Calculated properties

WC predicts that a substitutional Sb dopant in a sheet of elemental phosphorus (5.56% Sb-doped) (remark: doubtful) has a valence band maximum below the vacuum level of 5.95 eV.